DFT results

reaction vtms* → Si(CH3)3* + CH2CH* on Al-terminated θ-CuAl2(001), vtms: vinyltrimethylsilane, SiC5H12 / harmonic transition-state theory on r2SCAN+rVV10//rev-vdW-DF2 (remark: the same calculation in rev-vdW-DF2 missed its lab check on barriers) / log₁₀ of the forward rate constant kf (s⁻¹) at 200 °C: -1.4 / log₁₀ of the forward rate constant kf (s⁻¹) at 300 °C: 1.0 / log₁₀ of the forward rate constant kf (s⁻¹) at 400 °C: 2.7 / 300 °C reverse rate constant per site at unit coverages, log10(k/s⁻¹): 1.6 / log10 of the reactive uptake coefficient per gas-surface collision at T = 300 °C: -2.5
step ZnCl(ad) + H(ad) → HCl(ad) + Zn(ad) on the Cu (111) facet / harmonic transition-state theory on RPBE//rev-vdW-DF2 / log10 of the site-normalized forward rate constant in s⁻¹ at unit coverages, 200 °C: -4.1 / log10 of the site-normalized forward rate constant in s⁻¹ at unit coverages, 300 °C: -1.0 / log10 of the site-normalized forward rate constant in s⁻¹ at unit coverages, 400 °C: 1.2 / 300 °C reverse rate constant per site at unit coverages, log10(k/s⁻¹): 9.3